When the (11-20) surface of Y2Cu2GeSn [P3m1] (8.7 Å film) is calculated with PBEsol, the work function is 3.79 eV. When the (100) TiTaCu surface [P4/nmm] (8.0 Å film) is calculated with PBEsol, the work function is 3.73 eV. When the (001) Fe$_{4}$Pt$_{3}$Pd$_{2}$ surface [C2/m] (7.7 Å film) is calculated with HSE06, the work function is 4.69 eV. When a thin film exposing the (100) face of ScFeSi (about 10 Å thick (on the ordered crystal's own axes), with Ni for the outermost Fe) is calculated with r2SCAN (remark: doubtful), the work function is 4.07 eV.